Calculated properties

compound, system, method, remark, result
W54N36O10 with an amorphous structure, structure obtained by quenching the liquid, PBEsol, a learned potential made the glass, shortest O–O distance 2.37 Å; minimum O–N pair distance r_min 2.25 Å; minimum O–W pair distance r_min 1.86 Å; shortest N–N distance 2.44 Å; minimum N–W pair distance r_min 1.83 Å; shortest W–W distance 2.45 Å
Ru54Si36O10 with an amorphous structure, structure obtained by quenching the liquid, PBEsol, "its elements have begun to separate, so it may depend on the cell's size; a learned potential made the glass", shortest O–O distance 2.27 Å; minimum O–Si pair distance r_min 1.60 Å; minimum O–Ru pair distance r_min 2.00 Å; shortest Si–Si distance 2.37 Å; minimum Si–Ru pair distance r_min 2.22 Å; shortest Ru–Ru distance 2.27 Å